DFT results

HSE06 gives tetragonal scandium tellurate (P42/mnm) a calculated E_gap of 4.35 eV.

HSEsol predicts that tetragonal rubidium thallium selenide (RbTlSe2) (I4/mcm) has a calculated E_gap of 1.98 eV.

r²SCAN gives rhombohedral Li3Cu intermetallic (R-3m) a calculated E_gap of 0.00 eV.

HSE06 gives tetragonal thallium indium telluride (I-4m2) a calculated E_gap of 0.96 eV. In experiments on TlInTe2 (I4/mcm), the band gap is 0.86 eV (indirect).